First-principles data

Formula & Space group & Case & Method & Result \\
\hline
ZnInNO & #29 & - & DFT-r2SCAN & photon energy at which the absorption coefficient reaches 10 μm⁻¹ 2.204 eV; 589 nm reflectivity 17.47 %; 589 nm refractive index 2.337; k (589 nm) 0.437; 193 nm refractive index 2.090; k (193 nm) 0.960 \\
NbO2(001) slab & #14 & film 5.1 angstroms in thickness & DFT-r2SCAN & surface energy γ 1.0 J/m^2 \\
Fe2Pd6Cu & #69 & - & PBEsol+DMFT & largest long-lived d-shell local moment in the paramagnetic state 2.937 μ_B; instantaneous d-shell moment (maximum over sites) 3.056 μ_B \\
InAl2P2As(10-10) slab & #186 & film 10.4 angstroms in thickness & DFT (LDA) & ionization potential 5.1 eV \\
Ta2MoGe2Si4 & #5 & - & DFT-r2SCAN & lattice parameter a 4.767 Å; lattice parameter b 8.358 Å; unit cell dimension c 6.596 Å \\
Rh5NiAl4(110) slab & #123 & film 8.4 angstroms in thickness & DFT-PBEsol & magnetization M 0.1 Bohr magnetons per atom \\
LiScIrSb & F-43m & (110) surface, 9.0 Å film & vdW-DF-C09 & theoretical band gap 0.0 eV \\
Ga2BiSbO8 & #65 & neutral Ga on the Bi site, 48-atom supercell & DFT-PBEsol & theoretical largest spacing between adjacent energy levels near the Fermi level 0.729 eV; theoretical energy of the lowest unoccupied state relative to the highest occupied state 0.000 eV \\
BiSeI(010) slab & #62 & film 8.5 angstroms in thickness & DFT-PBEsol & surface energy γ 0.3 J/m^2 \\
MgTiNi & P4/nmm & - & EAM (force field) & isotropic shear modulus μ (Hill approximation) 23.70 GPa; Hill-averaged Young's modulus 63.86 GPa; elastic tensor component C11 84.43 GPa; elastic tensor component C12 54.46 GPa; elastic tensor component C13 68.00 GPa; elastic tensor component C33 80.43 GPa \\
Ru2Rh3Pt4(100) slab & #12 & film 16.4 angstroms in thickness & optB88-vdW & average DOS within approximately ±0.2 eV of the Fermi level 1.446 states/eV per atom \\
CaNi2Ga(10-10) slab & #194 & film 10.6 angstroms in thickness & DFT-PBEsol & work function 3.6 eV \\